First-principles data

| formula | space group | system | method | result |
|---|---|---|---|---|
| MgGa2SnN4 | Pmm2 | - | r2SCAN | median energy of optical transitions 6.762 eV; energy relative to the I-42m ordering 44.84 meV/atom |
| Ba2CdF2Se2 | P-4m2 | shear strain of +2.4% between the [100] and [001] directions | Hartree-Fock | median energy of optical transitions 13.72 eV |
| SnGe3Se3Te | Amm2 | +1% biaxial strain in the (100) plane | HSE06+BSE | median energy of optical transitions 1.795 eV |
| α-CO | P213 | -3.6% uniaxial strain along [001] | r²SCAN+D3(BJ) | median energy of optical transitions 10.91 eV; uniaxial stress (+ tensile, − compressive) -0.064 GPa |